Calculated properties

Al substituting for Zn in RhPt2Zn4 in I4/mmm (6.25% Al) was studied in hybrid DFT (HSE06), where its electronic density of states near the Fermi level (within about 0.4 eV) equals 0.235 states/eV per atom.